First-principles data

| crystal | symmetry | case | functional | result |
|---|---|---|---|---|
| cubic Co2MgSi | Fm-3m, #225 | - | PET-OMat-S (machine-learned potential) | K0 163 GPa |
| rhombohedral ordered Bi2S0.5Se0.5Te2 | R3m, #160 | under uniaxial strain of +2% in the [11-20] direction, other dimensions fixed | LDA | calculated lowest direct bandgap 0.156 eV |